Computed values

LDA run on Zr2N2O(100) surface (space group I4/mmm), 8.0 Å thick film finished: E_vac − E_CBM = 2.91 eV
HSE06 run on BaGdO3(10-10) surface (space group R-3c), 3.6 Å thick film (remark: doubtful: the cells may differ in a second way, such as a distortion that only some of them made, so their differences needn't come from the stated change) finished: E_vac − E_CBM = 4.01 eV
AM05 run on Cu2CdGeSSe3 (space group Cm), (010) surface, 4.0 Å film finished: E_vac − E_CBM = 3.67 eV
r2SCAN run on AgBSe2, Ga_B defect in a sheet, sublattice concentration 1/8 (remark: doubtful) finished: E_vac − E_CBM = 3.89 eV
HSE06 run on RbLiGeF6 (space group P312), (11-20) surface, 5.2 Å film finished: E_vac − E_CBM = 2.12 eV
rev-vdW-DF2 run on WSSe (space group Pmma), two-dimensional (2D) nanosheet, 1L nanosheet finished: E_vac − E_CBM = 3.85 eV
r2SCAN+D3(BJ)+SOC run on SrAsH(110) surface (space group P2_1/m), 9.5 Å thick film finished: E_vac − E_CBM = 2.50 eV
HSE06 run on AlP3 (space group R-3m), (0001) surface, 9.1 Å film finished: E_vac − E_CBM = 5.02 eV
HSE06 run on WMoVSe6, two-dimensional (2D) nanosheet finished: E_vac − E_CBM = 4.99 eV
HSE06 run on AgCuAl2S4(100) surface (space group I-42m), 13.3 Å thick film finished: E_vac − E_CBM = 4.88 eV
HSE06 run on Sr2MnO3Cl(100) surface (space group P4/nmm), 5.8 Å thick film finished: E_vac − E_CBM = 2.89 eV
r2SCAN-L run on In3Ga3STe5, Te_S[0] defect in a sheet, supercell size: 60 atoms (remark: doubtful) finished: E_vac − E_CBM = 3.82 eV
r2SCAN+SOC run on CaZn2Bi2(10-11) surface (space group P-3m1), 10.4 Å thick film finished: E_vac − E_CBM = 3.56 eV
r2SCAN run on MgCdSTe(11-20) surface (space group R3m), 10.8 Å thick film finished: E_vac − E_CBM = 3.68 eV
PBEsol run on Sc2TiO5(001) surface (space group Cmcm), 15.0 Å thick film finished: E_vac − E_CBM = 4.22 eV
PBEsol run on Al2GaP2As(010) surface (space group Imm2), 5.9 Å thick film finished: E_vac − E_CBM = 5.18 eV